Simulation summary

With DFT (r2SCAN), we obtain for a Pb atom occupying a Li lattice site (site 2 of 5) in Li4 O5 Te1 (space group P-1) (1 out of 16) a theoretical widest gap near the Fermi level of 2.329 eV and a theoretical gap between filled and empty levels of 0.000 eV.

Calculations on a neutral In-on-Al antisite (site 2 of 2) in Al2 In1 N7 Sc4 (space group Cm) (42-atom supercell) with DFT (PBEsol) yield a theoretical widest gap near the Fermi level of 0.998 eV and a theoretical gap between filled and empty levels of 0.998 eV.